r2SCAN meta-GGA predicts that MnS2Ti (space group P-6m2) has a volume of 15.9 Å³ per atom. r2SCAN meta-GGA predicts that Ba3Tm2Lu2O9 (space group R3) has a shear modulus of 57 GPa and a Young's modulus of 148 GPa. r²SCAN with spin-orbit coupling predicts that PbPoS3 (space group R3c) has a spin splitting at the conduction edge in r2SCAN of 86 meV, a linear coefficient of the conduction edge's spin splitting in r2SCAN of 1.06 eV Å, a share of Rashba's pattern in the conduction edge's spins in r2SCAN of 100 %, a share of the conduction edge's spins on one axis in r2SCAN of 50 %, an overall share of the conduction edge's spins on one axis in r2SCAN of 50 % and a valley splitting of the valence edge in r2SCAN of 0.000 meV. r²SCAN+rVV10 with the gap of HSE06, with independent particles gives AsRhSb (space group P2_1/c) a film's extinction coefficient k at 365 nm of 3.22 and a film's refractive index n at 365 nm of 4.06. r2SCAN meta-GGA predicts that Cd2F7Ga (space group Pnma) has an energy of formation of -2.65 eV per atom. r2SCAN meta-GGA predicts that LaN3SrTi (space group P4/nmm) has a volume of 15.9 Å³ per atom. Boltzmann equation in r²SCAN+U predicts that CsNiO2 (space group C2/m) (temperature: 300) has a mean width of the phonons, as a share of their frequency, at 300 K by the Boltzmann equation in r2SCAN+U of 4.89 % and a share of the lattice thermal conductivity that is tunnelling between modes at 300 K by the Boltzmann equation in r2SCAN+U of 3.98 %. r2SCAN meta-GGA predicts that Ag2Au3Ga (space group C2/c) has a calculated band gap of 0.00 eV. strained cells' stresses (r²SCAN+D4) predicts that As2SeTe2 (space group P2_1/c) (temperature: 600, bands: hse06, carriers: electrons, doping: 19) has a longitudinal modulus, as AMSET was given it of 34 GPa. strained cells' stresses (r²SCAN) predicts that BiLiTe2 (space group R-3m) (temperature: 300, bands: hse06, carriers: holes, doping: 19) has a longitudinal modulus, as AMSET was given it of 57 GPa. HSE06, with r²SCAN's spin-orbit correction predicts that BaThO3 (space group Pnma) (wavelength: 193, thickness: 2000, diameter: 80, bias: 5, gap: HSE06, bands: semilocal) has a calculated band gap in the photodiode of 5.10 eV. phonons alone in r²SCAN, at 300 K predicts that B10Sc2Ti3 (space group P6/mmm) (spin-orbit: if heavy) has a phonon-limited resistivity at 300 K in r2SCAN, with any correction for spin-orbit coupling of 9.43 μΩ cm and a mean free path of electrons at 300 K in r2SCAN, with any correction for spin-orbit coupling of 16.6 nm.